low-density a-InGaZnO4 model with ρ = 5.24 g·cm⁻³, Ga atom (bonded to 4 O at 1.80 to 1.91 Å), non-defective cell, melt-quench realization 5 | r2SCAN (remark: such values missed their lab check; a learned potential made the glass) | ⁷¹Ga quadrupole coupling constant (C_Q) 18.2 MHz | electric-field-gradient (EFG) asymmetry η 0.69
Ga DB (As_2O back-bonded) near Al2O3/GaAs(001) with Ga termination, distance into GaAs from interface 1: 0.7 Å (upper cation-terminated (001) face of GaAs, Al2O3 overlayer) | r2SCAN (remark: one site in one model; one charge is only metastable; the same calculation in HSE06 failed its lab check on Si and SiC) | Fermi level position above the GaAs VBM where the stable charge state changes between 0 and -1 0.92 eV
non-crystalline SiO2 with 4.1 surface OH groups per square nanometer, tricarbonyl(2,3-dimethylbutadiene)ruthenium adsorbed on a full inhibitor layer of trimethoxy(propyl)silane (bound by Si(nPr)(OMe)3 + H* → SiC5H13O2* + CH4O; 2.8 per nm²), less one molecule per cell,, 1.45 nm² periodic slab, gas held at 10 Pa | transition-state theory on HSE06-D3(BJ)//r2SCAN+rVV10 (remark: not checked against measurements; one patch of a glass that a learned potential made; the slab has a lower form; with estimated vibrations) | log10 of the equilibrium fractional coverage by the intact molecule at 250 °C, ignoring reactions -6.5
interstitial F in amorphous In-Zn oxide (In:Zn = 1:1), charge -1, as a fluoride ion, with F bonded to Zn at 2.15 Å, In at 2.17 Å, Zn at 2.29 Å, Zn at 2.42 Å | r2SCAN (remark: a learned potential made the glass) | highest harmonic LVM wavenumber of the defect in a rigid host 357 cm⁻¹ | atoms-in-molecules (AIM) charge on that fluorine atom -0.80 e
Ag in place of one Mo atom 2.3 Å below the stepped Mo(321) surface | rev-vdW-DF2 | vertical position of Ag above the clean surface's outermost atoms -2.36 angstrom | Ag displacement from the ideal lattice site 0.05 angstrom | Ag–Mo NN distance 2.76 angstrom | q_Bader(Ag) -0.51 e | maximum host-atom displacement Δr_max 0.28 angstrom
clean α-Al2O3(0001) surface, etch step *Al + *OH + HF(g) → *Al-F + H2O(g) (HF turning OH into H2O; once the site has reacted with 1 HF), cell area 1.37 nm² | rev-vdW-DF2//r2SCAN+rVV10 (remark: not checked against measurements; a better way to the gas may need less; a surface atom is also pulled from its site) | reaction energy of the product desorption step 1.23 eV
4H-SiC(000-1) with all other sites capped by H, reaction C2H5* → H* + C2H4(g) (β-hydride elimination; the group's β H atom goes to the C atom that bore the alkyl) at two neighbouring top atoms (C-C2H5 and C-H), surface supercell of 0.98 nm² | r2SCAN+rVV10 (remark: not checked against measurements) | reaction energy ΔE_r to the isolated products 0.91 eV | reaction energy, final state = products on the surface before desorption 0.74 eV | E_des (product) 0.16 eV
O-vacancy defect in a-In-Ga-Zn-O of metal composition In:Ga:Zn = 3:1:1 (atomic), sample #1, 168 atoms | r2SCAN (remark: a learned potential made the glass; not checked against measurements) | mean energy over all O sites relative to the most stable form found, charge +2, each only locally relaxed 1.45 eV | standard deviation of the energy among all O sites at charge state +2 after local relaxation only 0.76 eV
Si–O bond scission in aqueous Si(OSiH3)2(OCH3)-OSiH3, a molecular model of SiO2, by H2O with the aid of H3PO4, associative attack at 1 molar etchant, with 3 more water molecules included explicitly | LC-ωPBE-D3(BJ)/SMD//B3LYP-D4 (remark: this method missed its lab check; the change with temperature is unreliable) | log10 of the Eyring rate constant per bond (s⁻¹) at 80 °C and 1 M etchant -3.7 | log10 of the Eyring rate constant per bond (s⁻¹) at 160 °C and 1 M etchant -2.8
InGaZnO4 (R3m) with Ge on 6.25% of the Zn sites (7.7×10²⁰ cm⁻³), crystal with Ga and Zn in separate layers, periodic array of neutral dopants, at the undoped r2SCAN lattice, no spin-orbit coupling | TASK on r2SCAN geometries (remark: the same calculation in HSE06 missed its lab check) | Fermi level relative to the valence band maximum 3.927 eV | optical band gap widening 1.290 eV | conduction-electron optical mass m_opt 0.503 m₀ | ω_p (unscreened) 2.05 eV
elementary step SiHBr3* + * → SiHBr2* + Br* on TaSi2(10-12) with Si termination | harmonic transition-state theory on r2SCAN+rVV10//rev-vdW-DF2 (remark: the same calculation in rev-vdW-DF2 missed its lab check on barriers; a lower path, on which other bonds change too, may exist) | log10(k_1/s⁻¹), forward step, T = 200 °C 8.5 | log10(k_1/s⁻¹), forward step, T = 300 °C 9.2 | log10(k_1/s⁻¹), forward step, T = 400 °C 9.7 | log10 of the reverse rate constant in s⁻¹ at 300 °C, per site at unit coverages -2.0 | log10 γ at 300 °C, γ = reaction probability per gas-surface collision -3.6
bare Si(100), with buckled dimers (p(2×2)), Cl atom (bonded to Si of the surface; one of 2 alike) of reacted WOCl4 (split into Cl2OW (on Si) and 2 × Cl (on Si)), coverage 0.85 per nm² | r2SCAN ΔSCF on r2SCAN+rVV10 geometries (remark: not checked against measurements; other products may be lower) | Cl 2p3/2 core-level shift (CLS) from the line of Cl bound to W in gas-phase WOCl4 -1.96 eV | initial-state part of BE(Cl 2p3/2) − BE(2p3/2 of W-bonded Cl in WOCl4 gas) -0.50 eV | Cl 2p3/2 core-level shift minus its initial-state part, relative to Cl bonded to W in gas-phase WOCl4 -1.46 eV
elementary step RuO4* + * → RuO3* + O* on RuAl(100) with Al termination | harmonic transition-state theory on optB88-vdW//rev-vdW-DF2 (remark: the same calculation in rev-vdW-DF2 missed its lab check on barriers; the barrier may be too low, as DFT didn't follow the whole path) | log10 of the reverse rate constant in s⁻¹ at 300 °C, per site at unit coverages 5.0 | log10 γ at 300 °C, γ = reaction probability per gas-surface collision 0.0
Fe ad-cluster of 5 atoms on W(110), lowest-energy flat-lying configuration | r2SCAN+rVV10 | smallest Fe-Fe separation within the cluster 2.47 angstrom | nearest-neighbour distance to surface W 2.42 angstrom | net Bader charge of the cluster -0.08 e | Σm_Hirshfeld over the cluster atoms (spin only) 15.0 μ_B | adhesion energy of the cluster to the support, without cluster relaxation energy (positive = attractive) 15.80 eV
ZrCl4 adsorbed on the clean β-Si3N4(0001) surface, adsorbed without dissociation, 0.67/nm² | r2SCAN+rVV10 (remark: not checked against measurements; the surface is metastable, as it has a lower form) | adsorbate binding energy E_b (more negative = stronger binding) -5.88 eV
the gas-phase ion-pair formation e⁻ + MoO2(NEtMe) → MoO(NEtMe)⁺ + O⁻ + e⁻ | r2SCAN-D4//ωB97X-D3(BJ) (remark: not checked against measurements) | thermodynamic energy threshold E_thr at 0 K 12.51 eV
H_i (intralayer) in free-standing monolayer 1T-PtSe2 | HSE06 (remark: such sites, shapes and spins missed their lab check) | net magnetic moment from spin at q = +1 0.0 μ_B | H–Se bond length to the nearest neighbor (q = +1) 1.79 angstrom | Bader net charge on hydrogen in charge state +1 0.09 e | net magnetic moment from spin at q = 0 1 μ_B | H–Se bond length to the nearest neighbor (q = 0) 1.57 angstrom | vertical height of H above the outermost atomic layer of the monolayer, charge state 0 0.01 angstrom
In-Ga-Zn oxide (amorphous, 4:2:3 metal atomic ratio), O atom (bonded to 1 In, 1 Ga and 1 Zn; 2.67 Å from the defect) at an O vacancy (charge +2; the missing O was bonded to 2 In, 1 Ga and 1 Zn; nearest metals In at 2.0 Å, Zn at 2.3 Å, Ga at 2.3 Å, In at 2.7 Å and In at 3.4 Å) | LAK on r2SCAN geometries (remark: such values missed their lab check; a learned potential made the glass; the structure isn't a minimum in HSE06) | ¹⁷O quadrupole coupling constant (C_Q) -3.93 MHz
gas-phase reaction BCl2(NHMe) → BCl2 + NHMe | a collision-limit estimate on ωB97M(2)//PBE0-D3(BJ) (remark: not checked against measurements) | log₁₀ of the upper-bound high-pressure-limit rate coefficient in s⁻¹ at 200 °C -41.7 | log₁₀ of the upper-bound high-pressure-limit rate coefficient in s⁻¹ at 300 °C -31.1 | log₁₀ of the upper-bound high-pressure-limit rate coefficient in s⁻¹ at 400 °C -23.6
gas-phase ligand exchange Ir(acac)(cod) + Si2H6 → IrH(cod) + CH3C(O)CHC(CH3)OSiH2SiH3, acac: acetylacetonate, cod: 1,5-cyclooctadiene | ωB97X-D3(BJ) | singlet TS entropy with respect to the isolated reactants (step 1 of 2, 298 K, 1 bar) -176.9 J/(mol K) | ΔZPE‡ relative to separated reactants (singlet path, step 1 of 2) 6.0 kJ mol⁻¹
the reaction Al(CH3)3Cl* → Al(CH3)3* + Cl* on Al/Sc-terminated Al3Sc(111) | harmonic transition-state theory on optB88-vdW//rev-vdW-DF2 (remark: the same calculation in rev-vdW-DF2 missed its lab check on barriers; an adsorbate has partly split; the path may rise further; only an estimate, as no saddle converged) | log10(k_1/s⁻¹), forward step, T = 200 °C 10.6 | log10(k_1/s⁻¹), forward step, T = 300 °C 10.8 | log10(k_1/s⁻¹), forward step, T = 400 °C 11.0
reaction Ru(tmm)(CO)* → Ru(tmm)* + CO* on Ru(10-15), tmm: trimethylenemethane | rev-vdW-DF2 | Ru-C bond length in the transition state (breaking bond) 2.66 angstrom | TS imaginary mode frequency with a frozen slab (absolute value) 131 cm⁻¹ | q_Bader(ads) at the TS -0.59 e | ZPE correction to E_a,fwd -0.03 eV
aluminum-doped ZrO2 in the polar Pca2_1 phase, Al on 6.25% of cation sites with compensating V_O on 1.56% of O sites, (111) film with ε_xx = ε_yy = 0% in the film plane, one quasirandom Zr30Al2O63 supercell, monodomain, index 1 for the long axis, index 3 for the polarization direction relative to fluorite | LDA (remark: not checked against measurements; functionals disagree widely) | clamped-film piezoelectric coefficient d33,f along the film normal -3.94 pm/V
gas-phase proton-transfer reaction ZrCl4 + H2O2 → Zr(OOH)Cl3 + HCl | PW6B95-D3(BJ)//ωB97X-D3(BJ) (remark: the same calculation in ωB97M-V missed its lab check on transition metals' reaction enthalpies) | enthalpy of reaction at 298 K 2.8 kJ mol⁻¹